formula  symmetry  case  method  result
intermetallic PtPd3Cu3  #148  -  EAM (force field)  volume 13.4 Å³ per atom
YTaN2  R-3m  S substituting for N, 1 in 14  HSE  substitution energy 1.70 eV